DFT results

| crystal | symmetry | case | method | result |
|---|---|---|---|---|
| MoOS | P4/nmm, tetragonal | sheet, 1 ML | PBE+D3(BJ) | mean distance to the nearest neighbour 2.251 Å; height between the outermost atoms 5.097 Å; lattice constant a 3.218 Å |
| ordered KBr₀.₂₅Cl₀.₇₅ | Pm3̄m, cubic | - | HSE03 | calculated band gap 6.0 eV |